First-principles data

orthorhombic Nb6Pd3Au [Amm2] by GGA-PBEsol -> formation energy -0.2 eV per atom
monoclinic ThSnTe3 [P2_1/m] by r2SCAN meta-GGA -> formation energy -1.0 eV per atom
In5GaP4Sb2 [Pmm2] by GGA-PBEsol -> formation energy -0.1 eV per atom
orthorhombic NbTa5Mo6 [Immm] by r2SCAN meta-GGA -> formation energy -0.2 eV per atom